{"formula": "TlHoS2", "sg": "R-3m", "xc": "r2SCAN + spin-orbit coupling", "undoped Seebeck coefficient at 900 K in the density-of-states scattering model [uV/K]": 859}
{"formula": "Sr2Ca2Bi2O", "sg": "I4/mmm", "xc": "r2SCAN + spin-orbit coupling", "remark": "The undoped crystal's own electrons and holes change the coefficient by 10 μV/K or more up to 10¹⁸ per cm³ at 900 K, and the second set's often at heavier doping and lower temperature too. Those values hang on the gap, and on giving electrons and holes the same relaxation time. r2SCAN usually makes a gap too narrow. HSE06 gives these bands a gap of 0.76 eV", "undoped Seebeck coefficient at 300 K in the density-of-states scattering model [uV/K]": -326, "undoped Seebeck coefficient at 600 K in the density-of-states scattering model [uV/K]": -241, "undoped Seebeck coefficient at 900 K in the density-of-states scattering model [uV/K]": -179}